Calculated properties

formula	space group	system	theory	remark	result
bare α-Al2O3(0001)	-	reaction Ta(NtBu)(NEt2)3 → Ta(NtBu)(NEt2)2* + NEt2* (dissociative adsorption), 1.37 nm² cell	r2SCAN+rVV10	charges from the smooth valence density	Bader partial charge q of the O reaction center in the transition state -1.57 e; Bader partial charge q of the Al reaction center in the transition state 2.46 e; Bader partial charge q of the Ta reaction center in the transition state 2.47 e; Bader partial charge q of the N reaction center in the transition state -1.44 e
thermal ALD of RuAl on Al/Ru-terminated RuAl(110) from RuCp2, then AlH(CH3)2	-	doses: 10 Pa for 2 s then 100 Pa for 10 s, with 5 s purges	a mean-field microkinetic model on RPBE//rev-vdW-DF2 (worse than guessing on published processes)	this model missed its lab check; the model has no sink for the precursor's carbon, so any that stays limits growth; no growth of RuAl, with solid C favoured; that may be false, as this functional puts deposition too far uphill	net areal density of Al atoms added per cycle at 100 °C 0.00 atoms/nm²; net areal density of Ru atoms added per cycle at 100 °C 0.00 atoms/nm²; net areal density of Al atoms added per cycle at 200 °C 0.00 atoms/nm²; net areal density of Ru atoms added per cycle at 200 °C 0.00 atoms/nm²; net areal density of Al atoms added per cycle at 300 °C 0.00 atoms/nm²; net areal density of Ru atoms added per cycle at 300 °C 0.00 atoms/nm²
a shorted capacitor of wurtzite Ga0.67Sc0.33N (0001) between Rh-ended RhAl(001) electrodes	-	8 cation planes thick, ordered alloy with zigzag chains of the rarer cation, CsCl-type RhAl strained to fit the film, abrupt single-domain model, planes counted from the interface that the polarization points away from	r2SCAN+rVV10	not checked against measurements	PDOS of cation plane 1 at the Fermi level 0.041 per eV per cation; PDOS of cation plane 2 at the Fermi level 0.0053 per eV per cation; PDOS of cation plane 3 at the Fermi level 0.00082 per eV per cation; PDOS of cation plane 4 at the Fermi level 0.00018 per eV per cation; PDOS of cation plane 5 at the Fermi level 0.00056 per eV per cation; PDOS of cation plane 6 at the Fermi level 0.0056 per eV per cation
amorphous InZnO_x (In/Zn = 5/1)	-	O atom (neighbours In at 2.11 Å (which has 5 O), In at 2.12 Å (6 O), In at 2.13 Å (4 O); 2.41 Å from the defect) at an O vacancy (charge +2; the missing O was bonded to 4 In; nearest metals In at 2.4 Å, In at 2.4 Å, In at 2.6 Å, In at 2.7 Å and In at 3.6 Å), 1 eV broadening, energy scale calibrated to ZnO's measured peak	r2SCAN with half a core hole	such values missed their lab check; a learned potential made the glass	O K-edge absorption threshold (taken at a cross-section of 0.25 Mb) 530.94 eV; centroid energy of the O K-edge absorption spectrum between 528 and 548 eV 538.24 eV; E_peak (O K-edge XAS, peak 1 of 4) 533.5 eV; position of the 2nd of 4 oxygen K-edge absorption peaks 536.6 eV; O K-edge absorption peak energy (3rd of 4 peaks) 540.6 eV; position of the 4th of 4 absorption peaks at the O K edge 546.1 eV
Ru(10-10) with 6.5×10¹⁴ Cl/cm² on its terrace	-	etch step *RuOCl + *Cl → RuOCl2(g) (the Ru is an adatom, and takes Cl from the terrace), 0.92 nm² cell	RPBE//r2SCAN+rVV10	not checked against measurements; its electronic state is in doubt; r2SCAN+rVV10's magnetism here may be an artefact; the open-shell product is less sure; the saddle may be that of another motion	overall barrier including desorption (largest rise from any state to a later one) 2.71 eV
rhombohedral BaTiO3	R3m	Ir on Ba's site	hybrid DFT (HSE06)	spin-orbit coupling matters here, and is left out; less sure for a partly filled d or f shell; a charge may not be stable; the host's gap is unsure	(+/0) CTL above the VBM 2.72 eV; donor ionization energy (+/0) 1.44 eV; acceptor ionization energy (0/−) 2.77 eV; (0/−) CTL below the CBM 1.39 eV
baddeleyite (ZrO2)	-	complex formed by a substitutional La impurity at the Zr site and a substitutional Si impurity at the Zr site, charge 0, spin 1/2, about C1 symmetry, nucleus: Zr with 7 O at 2.03 to 2.24 Å, 2.22 Å from the atom with the most spin	hybrid DFT (HSE06)	a lower, rearranged state exists	CQ(⁹¹Zr) 29.8 MHz; EFG asymmetry parameter η 0.70; N↑ − N↓ in the atom's Voronoi cell -0.008 electrons; atomic s spin population ρs (PAW sphere) -0.002 electrons; Np↑ − Np↓ in the atom's PAW sphere -0.001 electrons; d contribution to the site's PAW-sphere spin magnetisation -0.006 electrons
HfO2	Pca21	N on O's site next to Sc on Hf's site, charge +1, at a 3-fold site of O, C1 symmetry, local vibrational mode: the only one, mainly a stretch of O-N	RPBE at r2SCAN's lattice	its lab check passed, but had no case like this	harmonic frequency ω 928 cm^-1
cristobalite-like GeSe2	I-42d	interstitial Mo atom, with the pure elements as reservoirs	hybrid DFT (HSE06)	a lower state may be missing; a hybrid suits this metal reservoir poorly; not checked against measurements	formation energy ΔEf with the Fermi level at the center of the bandgap 1.85 eV; favored charge state for the Fermi level at the gap center 1 e; defect formation energy at the valence band maximum (q = +3) -1.00 eV; defect formation energy at the valence band maximum (q = +2) -0.57 eV; defect formation energy at the valence band maximum (q = +1) 0.63 eV; defect formation energy at the valence band maximum (q = 0) 2.25 eV
amorphous 1:3:6 indium-gallium-zinc oxide	-	Ga atom (bonded to 4 O; 3.99 Å from the defect) at interstitial H (charge -1; as H on metal; nearest metals Zn at 1.7 Å, Ga at 1.9 Å, Ga at 2.8 Å, In at 2.8 Å and Zn at 2.9 Å)	HSE06 on r2SCAN geometries	such values missed their lab check; a learned potential made the glass; usually not the lowest form at this charge	gallium-71 quadrupolar coupling C_Q 9.8 MHz
bare Mo(110)	-	W atom (bonded to 5 Cl, and to 2 Mo of the surface) of intact adsorbed WCl5, coverage 0.89 per nm²	r2SCAN ΔSCF on r2SCAN+rVV10 geometries	not checked against measurements; at best metastable, as a reacted form is lower; less sure for a transition metal in a compound	W 4f7/2 BE shift from W with 6 bonded F neighbors in WF6 vapor (WF of the adsorbate-free surface added) -9.63 eV; initial-state W 4f7/2 binding energy shift (vs. W bound to 6 F in gaseous WF6, work function of the adsorbate-free surface added) -5.15 eV; final-state (FS) term of the W 4f7/2 CLS (ref. W bound to 6 F in WF6 gas, adsorbate-free surface WF added) -4.48 eV
w-AlN	-	complex formed by a substitutional Ga impurity at the Al site and a substitutional Hf impurity at the Al site, charge 0, spin 1/2, about C1 symmetry, nucleus: Ga with 4 N at 1.93 to 1.95 Å, part of the defect, 3.14 Å from the atom with the most spin	PBEsol on HSE06 geometries	-	⁶⁹Ga quadrupolar coupling constant CQ 6.65 MHz; N↑ − N↓ in the atom's Voronoi cell 0.010 electrons
threefold-coordinated Si atom with one dangling bond and three O neighbours, near the interface between SiO2 and Si0.75Ge0.25(110) strained to the Si lattice	-	4.3 Å into the amorphous SiO2 from interface 2, total charge 0, reaction: Si-H + NH3 → Si-NH2 + H2	DFT (r2SCAN)	one path at one site in one model; an end point may not be fully relaxed; may include a change elsewhere in the stack; the path dips below its start; the reactants have a lower arrangement; not checked against measurements	initial-state energy relative to the isolated neutral passivated site and gas-phase NH3 0.56 eV
interstitial H near the interface of pseudomorphic Al0.25Ga0.75As on GaAs(001)	-	2.8 Å into the Al0.25Ga0.75As from interface 1, bonded to 1 As + 1 Ga at charge +1, bonded to 1 Al at charge -1	hybrid DFT (HSE06)	one site in one model; this method missed its lab check	isotropic hyperfine coupling constant A_iso of the 75As nucleus with the most spin density, charge state 0 293.1 MHz
As2Se3	C2/m	substitutional Rh impurity at the As site, on the 4i site with 6 Se neighbours at a mean 2.68 Å, with the pure elements as reservoirs	rev-vdW-DF2 with HSE06 band edges	not checked against measurements	formation energy ΔEf with the Fermi level at the center of the bandgap -0.70 eV; favored charge state for the Fermi level at the gap center 0.00 e
amorphous SiO2 with 4.1 F per nm²	-	etch step (*O)SiF3 + CH3F(g) → *OCH3 + SiF4(g) (CH3F breaking the last Si-O back bond; once the site has reacted with 2 HF), at the Si that starts bonded to F at 1.56, F at 1.57, F at 1.57 and O at 1.60 Å, whose 1.60 Å bond breaks, 1.45 nm² cell	HSE06-D3(BJ)//r2SCAN+rVV10	one edge is a state of the slab's back; one patch of a glass that a learned potential made; one site of one small amorphous model; the surface is metastable, as it has a lower form	calculated E_gap (thin slab, incl. surface states, before reaction) 7.71 eV; slab valence band maximum (VBM) including surface states, relative to vacuum, before reaction -9.67 eV; lowest unoccupied level of the slab relative to the vacuum level before reaction -1.96 eV; calculated energy gap Eg of the thin slab with its surface states at the transition state 4.13 eV; calculated E_LUMO − E_HOMO of the reacted thin slab (surface states counted, any gas product removed) 7.01 eV; highest occupied orbital energy ε_HOMO of the slab relative to E_vac (post-step, any volatile product removed) -8.93 eV
tungsten substituted for silicon at the (101) twin boundary in MnP-structured NiSi	-	one solute atom per 1.01 nm²	DFT (r2SCAN)	not checked against measurements; the fracture surfaces are metastable; may depend strongly on the coverage	solute-induced change in the work of separation per solute atom in the Rice-Wang model, solute staying where cleavage leaves it (negative = embrittling) 0.34 eV; solute-induced change in work of separation, without solute migration to a more stable surface site 0.05 J/m²; free-surface segregation energy ΔE_seg^FS in NiSi, relative to the solute on a substitutional bulk site, with the solute where cleavage leaves it (negative = segregation favored) -1.05 eV
clean Al(111)	-	ordered monolayer of the phosphonic acid C11H23O3P (R-PO(OH)2 → RPO3H* + ½ H2, R = undec-10-enyl)	BEEF-vdW on rev-vdW-DF2 geometries	this kind of calculation missed its lab check	packing density with the lowest energy per molecule among 3.63, 4.15 and 4.84 3.63 molecules/nm²
bare GaN(10-10)	-	ordered monolayer of the phosphonic acid C6H6F9O3P (R-PO(OH)2 → RPO3H* + H*, R = 1H,1H,2H,2H-perfluorohexyl, H* on a surface anion), 2.03 molecules per nm², 1 per cell	rev-vdW-DF2	protons moved, so the layer isn't quite the equation's product	number of gauche defects in the chains 0 per cell; mean number of surface anchoring bonds 2 per molecule; bond length ⟨r(O_mol–Ga_surf)⟩ 1.85 angstrom
aqueous cleavage of the Si-O bond of Si(NH2)(OH)2-OSiH3 (a cluster model of silicon oxynitride) by HO2⁻ (keeping its O-O bond)	-	3 further explicit waters, etchant at 1 mol/L, an alternative to the lowest path found, associative path	r2SCAN-D4/SMD//B3LYP-D4	this method missed its lab check	ΔG‡ at 25 °C (maximum rise in G from the reactants or any prior minimum) 57.9 kJ mol⁻¹
gaseous SiH(NMe2)3	-	name: tris(dimethylamino)silane (3DMAS)	CCSD(T)//ωB97X-D3(BJ)	not checked against measurements	adiabatic ionization potential 7.43 eV
Al,Ta co-doped antipolar orthorhombic Pbca Hf0.5Zr0.5O2 with 6.25% Al and 6.25% Ta on the cation sites	-	clamped to the polar phase's (001) plane at +2% biaxial strain, in its own lowest orientation, one quasi-random Hf14Zr14Al2Ta2O64 cell	DFT (PBEsol)	not checked against measurements	pseudocubic lattice parameter, shortest axis 4.891 angstrom; pseudocubic lattice parameter bpc, with apc ≤ bpc ≤ cpc 5.096 angstrom; pseudocubic long-axis length 5.348 angstrom
isolated ZnO(0001) slab of 7 cation planes built from the P6_3mc wurtzite phase	-	2×2 cell, with 2 × (OH⁻ added on the positive face and H⁺ added on the negative face), doped with 1 Ga for Zn and 1 N for O per 36 Å² cell, dopants in the middle layers	r2SCAN+rVV10	not checked against measurements; sensitive to the arrangement of H; its sign can depend on which middle layer the dopants took	vacuum-level step change ΔΔE_vac (doped minus undoped, positive minus negative side of the polarisation) -0.23 eV
Hf0.5Zr0.5O2 (polar orthorhombic Pca2₁) doped with Ca on 6.25% of the cation sublattice and charge-balanced by vacancies on 3.12% of O sites	-	clamped to the polar phase's (111) plane at +2% biaxial strain, in its own lowest orientation, one quasi-random Hf15Zr15Ca2O62 cell	r2SCAN+rVV10	-	effective coordination number around Ca 5.9; mean bond length at Ca sites 2.327 angstrom; effective coordination number around Hf 6.5; mean bond length at Hf sites 2.133 angstrom; effective coordination number around Zr 6.4; mean bond length at Zr sites 2.146 angstrom